| Formula | Space group | Theory | Result |
|---|---|---|---|
| Ge2SbBiO5 | P3m1 | rev-vdW-DF2 | volume 16 Å³/atom |
| cobalt palladium telluride (CoPdTe4) | P2/m | PET-OMat-S (machine-learned potential) | softest optical mode frequency at q = 0 (negative if unstable) 71.97 cm^-1 |